DFT results

Calculations on CaCuSb₂ in No. 129 with r²SCAN yield a bare Drude plasma energy of 4.92 eV, a lowest bare plasma energy over all polarisations of 2.56 eV, an energy of the lowest plasmon mode of 2.50 eV, a transparency bandwidth above the plasmon resonance of 0.00 eV, a LSPR quality factor −ε′/ε″ (λ = 633 nm) of 0.75 and a solar energy absorption of an opaque layer of 38 %. With r²SCAN, we obtain for PdAlIrO₆ in No. 163 a local magnetic moment on Ir of 0.71 Bohr magnetons and a local magnetic moment on O of 0.15 Bohr magnetons. Calculations on Rb₃Ho₂SbTe₆ in No. 12 with r²SCAN+rVV10 yield an atomic volume of 36.6 Å^3/atom. With r²SCAN+rVV10 shifted to the HSE06 gap, we obtain for C6H20Cl2N4O4S in C2/c a principal index of refraction at λ = 589 nm with vibration direction 31° from c of 1.57, an index of refraction for b-polarized light (589 nm) of 1.61 and an index of refraction at 589 nm along a principal axis tilted 31° from a of 1.62. Calculations on La₂GdMg₃Ir₂Pd in No. 38 with r²SCAN yield an absolute value of the spin moment μS at the Gd site (SOC included) of 7.07 Bohr magnetons and a total ms (with SOC) of 7.33 μB per formula unit. Calculations on Y3CSb in P4/mbm with r²SCAN yield a 4d orbital population per Y atom (occupied states) of 2.1, a 2p orbital population per C atom (occupied states) of 3.4, a centroid of the occupied C 2p PDOS (EF = 0) of -2.58 eV, a 5s orbital population per Sb atom (occupied states) of 1.5, a centroid of the occupied Sb 5s PDOS (EF = 0) of -10.24 eV and a 5p orbital population per Sb atom (occupied states) of 3.8. With r²SCAN, we obtain for Cs₂CaSnF₆ in No. 225 an atomic volume of 19.8 Å^3/atom. With r²SCAN, we obtain for PtAu₃ in No. 12 a real part of the dielectric constant at a wavelength of 633 nm of -8.8 and an absorptive part ε2 of the complex permittivity for 633 nm light of 16.